Calculated properties

formula	case	theory	remark	result
Si–N bond cleavage in the silicon nitride cluster model Si(NH2)3-N(SiH3)2 by HF with H3PO4 in aqueous solution	3 extra explicit H2O, [preassociated etchant] = 1 M, associative mechanism	r2SCAN-D4/SMD//B3LYP-D4	this method missed its lab check	Gibbs energy of the eighth transition state relative to the separated reactants (Si-F forms, 25 °C) -52.6 kJ/mol; Gibbs energy of the eighth intermediate relative to the separated reactants (adduct, 25 °C) -139.0 kJ/mol; Gibbs energy of the ninth transition state relative to the separated reactants (H transfer, 25 °C) -92.7 kJ/mol; Gibbs energy of the ninth intermediate relative to the separated reactants (adduct, 25 °C) -92.8 kJ/mol; Gibbs energy of the tenth transition state relative to the separated reactants (Si-N breaks, 25 °C) -78.8 kJ/mol
breaking of the Si–O bond by aqueous H3PO4 plus H3O⁺ in a Si(NH2)2(OH)-OSiH3 cluster representing silicon oxynitride	3 extra explicit H2O, [preassociated etchant] = 1 M, associative mechanism	ωB97M-V/SMD//B3LYP-D4	this method missed its lab check	Gibbs energy of the eighth transition state relative to the separated reactants (Si-O breaks, 25 °C) -35.2 kJ/mol; Gibbs free energy of the product complex relative to the separated reactants at 25 °C -72.5 kJ mol⁻¹